First-principles data

We ran r2SCAN+rVV10 on monoclinic K2 Pb1 S4 Zn2 (space group C2/m, monoclinic) and found that its calculated band gap is 1.8 eV.